Simulation summary

Crystal; System; Method; Remark; ⟨ε_∞⟩
t-phase ZrO₂ (space group P42/nmc) with 3.12 cation% Ge and 3.12 cation% Sn; cell and ions relaxed to zero stress, single Zr₃₀GeSnO₆₄ SQS cell; r²SCAN+rVV10; not checked against measurements; 5.05
polar orthorhombic Hf₀.₅Zr₀.₅O₂ (space group Pca2_1) with 12.5% of the cations replaced by Gd and 6.25% of the anions replaced by F; cell and ions relaxed to zero stress, single Hf₁₄Zr₁₄Gd₄O₆₀F₄ SQS cell; HSE06; not checked against measurements; 4.37
gallium-doped Hf₀.₇₅Zr₀.₂₅O₂ in the polar Pca2_1 phase, Ga on 12.5% of cation sites with compensating V_O on 3.12% of O sites; cell and ions relaxed to zero stress, single Hf₂₁Zr₇Ga₄O₆₂ SQS cell; LDA; not checked against measurements; 5.08
vacancy-compensated Mg-doped Hf₀.₂₅Zr₀.₇₅O₂ (monoclinic, P21/c) with 3.12% Mg on cation sites and 1.56% vacancies on O sites; cell and ions relaxed to zero stress, single Zr₂₄Hf₇MgO₆₃ SQS cell; PBEsol; not checked against measurements; 5.14
tetragonal (P42/nmc) ZrO2 with N on 1.56% of the anion sites and Cl on 1.56% of the anion sites; stress-free, Zr32O62NCl cell; r²SCAN+rVV10; "not checked against measurements; the tetragonal cell is distorted, and is tetragonal only on average"; 5.13
tetragonal (P42/nmc) ZrO2 with Si on 3.12% of the cation sites and Ce on 3.12% of the cation sites; stress-free, one quasi-random Zr30SiCeO64 cell; r²SCAN; not checked against measurements; 5.09
t-phase HfO₂ (space group P42/nmc) with 6.25 cation% La and 6.25 cation% V; cell and ions relaxed to zero stress, single Hf₂₈La₂V₂O₆₄ SQS cell; LDA; "not checked against measurements; the tetragonal cell is distorted, and is tetragonal only on average; the cell is held, and may deform if free"; 5.34
monoclinic (P21/c) Hf0.5Zr0.5O2 with Y on 6.25% of the cation sites and P on 6.25% of the cation sites; stress-free, one quasi-random Hf14Zr14Y2P2O64 cell; r²SCAN; not checked against measurements; 4.49
t-ZrO₂:Ho (P42/nmc) with 18.8% Ho on the cation sublattice and 4.69% charge-compensating V_O on the O sublattice; cell and ions relaxed to zero stress, single Zr₂₆Ho₆O₆₁ SQS cell; r²SCAN; "not checked against measurements; the tetragonal cell is distorted, and is tetragonal only on average; nearer to cubic than to tetragonal"; 4.86
t-phase HfO₂ (space group P42/nmc) with 6.25 cation% Al and 3.12 cation% W; cell and ions relaxed to zero stress, single Hf₂₉Al₂WO₆₄ SQS cell; LDA; "not checked against measurements; the tetragonal cell is distorted, and is tetragonal only on average"; 5.12
polar orthorhombic (Pca21) HfO2 with Sc on 12.5% of the cation sites and W on 6.25% of the cation sites; stress-free, one quasi-random Hf26Sc4W2O64 cell; HSE06; not checked against measurements; 4.50
monoclinic-phase Hf₀.₅Zr₀.₅O₂ (P21/c) with 6.25% of anion sites occupied by Se; cell and ions relaxed to zero stress, single Hf₁₆Zr₁₆O₆₀Se₄ SQS cell; PBEsol; not checked against measurements; 5.96
t-HfO₂:Gd (P42/nmc) with 12.5% Gd on the cation sublattice and 3.12% charge-compensating V_O on the O sublattice; polar-phase (111) in-plane lattice, ε_∥ = 0%, this phase in its lowest-energy epitaxial orientation, single quasirandom Hf₂₈Gd₄O₆₂ supercell; LDA; "not checked against measurements; the tetragonal cell is distorted, and is tetragonal only on average"; 5.08
tetragonal (P42/nmc) ZrO2 with Ba on 3.12% of the cation sites and Mo on 3.12% of the cation sites; stress-free, one quasi-random Zr30BaMoO64 cell; r²SCAN+rVV10; not checked against measurements; 5.11
monoclinic (P21/c) HfO2 with Sc on 6.25% of the cation sites and P on 6.25% of the cation sites; stress-free, one quasi-random Hf28Sc2P2O64 cell; r²SCAN; not checked against measurements; 4.39
praseodymium-doped Hf₀.₅Zr₀.₅O₂ in the polar Pca2_1 phase, Pr on 6.25% of cation sites with compensating V_O on 1.56% of O sites; cell and ions relaxed to zero stress, single Hf₁₅Zr₁₅Pr₂O₆₃ SQS cell; LDA; not checked against measurements; 5.28